Simulation summary

[r²SCAN+U] orthorhombic CaCo3O4 (space group Pnma): calculated band gap = 1.67 eV